Calculated properties

Within r2SCAN+rVV10, ZnZr₅Sb₂ in I4/mcm is found to have a calculated band gap of 0.0 eV.
Within r2SCAN, a neutral O-site vacancy in IrMg₂O₄ in Imma is found to have a change of the net moment by a vacancy of 0.00 μB.
Within HSE06, ordered ZnSe₀.₅S₀.₅ in P4̄m2 is found to have a formation energy of -0.9 eV per atom.
RhMg₄LiF₁₂ in I4₁md was studied in r2SCAN, where its density equals 3.68 g/cm³, its energy above competing phases equals 15 meV/atom and its cohesive energy equals 4.66 eV/atom.